{"formula": "aqueous Si–H bond cleavage in SiF3-H by H2O with the assistance of NH3", "case": "3 further explicit waters, etchant at 1 mol/L, associative path", "xc": "ωB97M-V/SMD//B3LYP-D4", "remark": "this method missed its lab check", "G(reactant complex) − G(separated reactants) at 25 °C [kJ mol⁻¹]": 33.0, "ΔG of the first intermediate (adduct) vs. separated reactants at 25 °C [kJ mol⁻¹]": -42.5, "G(TS2) − ΣG(isolated reactants) for the Si–O bond-forming step at 25 °C [kJ mol⁻¹]": -5.6, "Gibbs free energy of the second intermediate (adduct) relative to the separated reactants at 25 °C [kJ mol⁻¹]": -9.4, "Gibbs energy of the third transition state relative to the separated reactants (Si-H breaks and 3 H transfers, 25 °C) [kJ/mol]": 49.7, "Gibbs free energy of the product complex relative to the separated reactants at 25 °C [kJ mol⁻¹]": -125.3}
{"formula": "alpha-Al2O3", "sg": "R-3c", "case": "cobalt interstitial (Co_i), charge 0, spin 1/2, about C1 symmetry, nucleus: O with 4 Al at 1.84 to 1.94 Å, 2.53 Å from the atom with the most spin", "xc": "r²SCAN on HSE06 geometries", "remark": "this charge is never the stable one", "¹⁷O NQCC [MHz]": 2.78, "Voronoi atomic spin population ρ [electrons]": -0.030}
{"formula": "pseudomorphic Al0.25Ga0.75N layer on a GaN(0001) substrate", "case": "Ga atom (bonded to 3 N at 1.96 to 2.00 Å; 1.9 Å from the defect's centre; 6.1 Å into the Al0.25Ga0.75N from the interface at the N face (000-1) of GaN) at an N vacancy (charge 0; spin moment 1 μB; 6.1 Å into the Al0.25Ga0.75N from the interface at the Ga face (0001) of GaN) in a stack", "xc": "PBEsol ΔSCF on HSE06 geometries", "remark": "atoms' shifts narrowly missed their lab check; one small model of the interface; the alloy is an ordered stand-in; the mean of any spin-split line", "ΔE_B(Ga 2p) relative to the same atom in the defect-free system [eV]": -0.30}
{"formula": "densified glassy SiO2", "case": "reaction Si-O + HCl → Si-Cl + H-O of one molecule with one Si-O bond, at one 1.62 Å bond picked as typical, with the attacked Si bonded to 4 O, and the leaving O to 2 Si at an angle of 137° to the bond", "xc": "rev-vdW-DF2 on r²SCAN+rVV10 geometries", "remark": "the same calculation in r2SCAN+rVV10 missed its lab check on reaction energies; the glass is a bond-switching model", "energy change on reaction, starting from the free gas and the gas-free glass (negative when favoured) [eV]": 1.95}
{"formula": "Cl grain boundary diffusion along the Σ9 (221)[1-10] symmetric tilt boundary in fcc Ir", "xc": "RPBE", "remark": "the same calculation in r2SCAN missed its lab check", "energy of the segregated solute minus that at its most stable site in bulk Ir [eV]": -1.60}
{"formula": "otherwise clean AlN(11-20)", "case": "reaction H2(g) + Cl* → H* + HCl(g) (exchange with a surface group; the molecule's H atom bonds to the surface group's Cl atom, and the rest of the molecule stays on the surface) at a surface Al atom, a neighbouring N bears H, 1.07 nm² cell", "xc": "RPBE//r²SCAN+rVV10", "remark": "not checked against measurements", "reactant E_ad (negative for exothermic adsorption) [eV]": -0.05, "E(separated products) − E(separated reactants) [eV]": 1.55}
{"formula": "Σ7 (0001) twist grain boundary in hcp Ti", "xc": "r²SCAN", "remark": "not checked against measurements; r2SCAN puts another bulk phase lower", "work of separation [J/m²]": 3.56}
{"formula": "an O vacancy near the interface of SiO2 on Si(001)", "case": "3.1 Å into the amorphous SiO2 from interface 2, at a site bonded to 2 Si", "xc": "TASK", "remark": "one site in one model; one charge is only metastable; the carrier is trapped on other atoms nearby; its rebonding leaves an atom further out short of a bond; the defect moves or rebonds away from this site; the same calculation in HSE06 missed its lab check", "E(+1/0) − E_V, with E_V of Si [eV]": -1.49}
{"formula": "gas-phase dissociation Mn(SiH3)(CO)5⁺ → Mn(SiH3)(CO)4⁺ (rearranged) + CO", "xc": "ωB97M-V//ωB97X-D3(BJ)", "remark": "not checked against measurements; far from the other functionals; the double hybrid and the other functionals disagree", "0 K dissociation energy [eV]": 0.89}
{"formula": "(2×1) Ge(100) with one hydrogen atom chemisorbed on each atom of the surface dimers", "case": "etch step (*Ge)2Ge(OH)2 + H2O(g) + H2O(g) → (*Ge)Ge(OH)3 + *GeH + H2O(g) (H2O breaking the Ge-Ge back bond, with a second H2O as the proton's relay; once the site has reacted with 1 H2O), 1.28 nm² cell", "xc": "HSE06-D3(BJ)//r²SCAN+rVV10", "remark": "its k-points omit Γ, so the gap may be too wide", "calculated thin-slab bandgap (before the etch step, surface states included) [eV]": 1.81, "E_HOMO − E_vac of the slab before reaction [eV]": -5.14, "slab LUMO energy vs. vacuum before the reaction step [eV]": -3.34, "calculated thin-slab band gap including surface states at the transition state [eV]": 1.69, "calculated gap between the highest occupied and lowest unoccupied levels of the thin slab, surface states included, after the step and loss of any gaseous product [eV]": 1.86, "vacuum-referenced energy of the slab's highest occupied state after reaction and desorption of any volatile product [eV]": -5.09}
{"formula": "F atom loss from gas-phase C2F5CH=CH2 to form CH2CHCF2CF2", "case": "parent molecule: 3,3,4,4,4-pentafluoro-1-butene", "xc": "CCSD(T)//ωB97X-D3(BJ)", "remark": "not checked against measurements", "BDE at 0 K [eV]": 5.39}
{"formula": "a-InGaZnO4 (cooling rate 270 K/ps)", "case": "21 O atoms (those within 4 Å of the defect) at an O vacancy with one H 3.5 Å away (charge -1; as H on metal; the missing O was bonded to 1 In and 3 Zn; the metals nearest to the vacant site are In at 1.6 Å, In at 1.8 Å, Zn at 2.0 Å, Zn at 3.6 Å and In at 3.9 Å)", "xc": "r²SCAN", "remark": "not checked against measurements; a learned potential made the glass; metals trap two of the electrons, and in HSE06 such forms are almost never as stable as charge +1; includes a lasting rearrangement of the glass; without the cell's charged background, about 0.2 eV higher per unit of positive charge", "average initial-state O 1s BE shift vs. the same atoms in the defect-free cell [eV]": 0.07}